PBEsol run on ordered Ga0.5Al0.5P in P-4m2, #115, -0.8% biaxial strain in the (110) plane (remark: without LO-TO splitting) finished: highest phonon wavenumber at q = 0 (without LO–TO splitting) = 454 cm^-1